We ran r2SCAN+rVV10 on a Cl atom (in Cl4Si2; bonded to Si; one of 4 alike) of the adsorbed product of the step N-Si(SiCl3)Cl2* + H → N-Si(SiCl3)Cl* + HCl (earlier: Si2Cl6 binds at N-H and loses Cl as HCl; SiCl3 = trichlorosilyl) on β-Si3N4 (0001) facet functionalized with NH2 at 6.0/nm² and NH at 6.0/nm² (coverage 0.67 per nm²) (remark: the product may have lower forms) and found that its bond length d(Cl-Si) is 2.04 Å and its height above the topmost non-hydrogen atom of the adsorbate-free surface is 5.0 Å. We ran r2SCAN+rVV10 on a Cl atom (in Cl3Si; bonded to Si; one of 3 alike) of reacted SiCl4 (split into Cl3Si (on O) and CH3Cl (with CH3 from the slab, with no bond to the surface)) on α-cristobalite SiO2(101) surface with 4.9 OCH3 groups per nm² (coverage 0.61 per nm²) (remark: other products may be lower) and found that its bond length d(Cl-Si) is 2.03 Å and its height above the topmost non-hydrogen atom of the adsorbate-free surface is 1.9 Å.